First-principles data

## Ga4AgAu (Pmn21), +1.6% equibiaxial strain in (010)
GGA-PBEsol results
d_max from Au to its first coordination shell: 2.958 angstrom
perpendicular strain ε_⊥ along the (010) normal: -1.566 %

## Ni2AuIn3 (Cmmm), -1% uniaxial strain along [010]
GGA-PBE results
d_max from Au to its first coordination shell: 2.874 angstrom
average Poisson strain: 0.318 %